Simulation summary

formula; space group; method; bulk modulus [GPa]
triclinic Si4B30As4P; P-1, no. 2; r2SCAN+rVV10; 167
rhombohedral Zr6CBr12; R-3, no. 148; r2SCAN meta-GGA; 21
rhombohedral BeHg6; R-3, no. 148; r2SCAN meta-GGA; 36
tetragonal NiRhTeO6; P42nm, no. 102; r2SCAN+U; 213